A Cl atom (in ClTi; bonded to Ti, and to Mo of the surface) of the adsorbed product of the step TiCl2* → TiCl* + Cl* (earlier: TiCl4 dissociates at its bond to Cl, then the fragment gives Cl to the face) on adsorbate-free Mo(110) (0.89 nm⁻² coverage) was studied in r²SCAN+rVV10 (remark: the product may have lower forms), where its chlorine–titanium bond length equals 2.33 Å, its bond length between adsorbate Cl and surface Mo equals 2.58 Å and its height h above the top non-H atom of the adsorbate-free slab equals 2.7 Å.
A Cl atom (bonded to Ti) of intact adsorbed TiCl4 on bare NiSi(010), in the setting Pnma, whose b is the shortest axis (coverage 0.89 per nm²) was studied in r²SCAN+rVV10 (remark: the thin slab distorts; the surface is metastable, as it has a lower form; may be in another magnetic state; at best metastable, as a reacted form is lower), where its chlorine–titanium bond length equals 2.20 Å and its height h above the top non-H atom of the adsorbate-free slab equals 3.8 Å.
A Cl atom (bonded to Ti) of intact adsorbed TiCl4 on bare monoclinic-phase HfO2 (-111) substrate (0.76 nm⁻² coverage) was studied in r²SCAN+rVV10, where its chlorine–titanium bond length equals 2.19 Å and its height h above the top non-H atom of the adsorbate-free slab equals 3.3 Å.
Within r²SCAN+rVV10, a Cl atom (in ClTi; bonded to Ti) of the adsorbed product of the step TiCl2* → TiCl* + Cl* (earlier: TiCl4 dissociates at its bond to Cl, then the fragment gives Cl to the face) on adsorbate-free Ru(0001) (0.99 nm⁻² coverage) (remark: the product may have lower forms) is found to have a chlorine–titanium bond length of 2.24 Å and a height h above the top non-H atom of the adsorbate-free slab of 4.0 Å.
Within r²SCAN+rVV10, a Cl atom (bonded to Ti of the surface) of reacted TaCl5 (split into Cl4Ta (on Si and Ti) and Cl (on Ti)) on pristine C54 TiSi2(001) (0.64 nm⁻² coverage) (remark: the thin slab distorts; the surface is metastable, as it has a lower form; other products may be lower) is found to have a bond length between adsorbate Cl and surface Ti of 2.26 Å and a height h above the top non-H atom of the adsorbate-free slab of 2.4 Å.
A Cl atom (bonded to Ti, and to Ru of the surface; one of 4 alike) of intact adsorbed TiCl4 on bare RuAl(110) surface (1.00 nm⁻² coverage) was studied in r²SCAN+rVV10 (remark: partly dissociated, with a bond stretched by over 18%; at best metastable, as a reacted form is lower), where its chlorine–titanium bond length equals 2.39 Å, its bond length between adsorbate Cl and surface Ru equals 2.50 Å and its height h above the top non-H atom of the adsorbate-free slab equals 2.5 Å.
Within r²SCAN+rVV10, a Cl atom (bonded to Ti, and to In of the surface) of intact adsorbed TiCl4 on non-crystalline InGaZnO4 carrying 6.9 OH per nm² of surface (0.86 nm⁻² coverage) (remark: one small patch, and a learned potential made the glass; the surface is metastable, as it has a lower form; a bond of the surface opens) is found to have a chlorine–titanium bond length of 2.49 Å, a bond length between adsorbate Cl and surface In of 2.52 Å and a height h above the top non-H atom of the adsorbate-free slab of 1.0 Å.
Within r²SCAN+rVV10, a Cl atom (bonded to Ti; accepting an H bond from O; one of 4 alike) of intact adsorbed TiCl4 on hydroxylated α-Al2O3(0001), with 15.3 bridging OH per nm² (coverage 0.73 per nm²) is found to have a chlorine–titanium bond length of 2.34 Å, an accepted H-bond length (H···acceptor, O donor) of 2.20 Å and a height h above the top non-H atom of the adsorbate-free slab of 2.6 Å.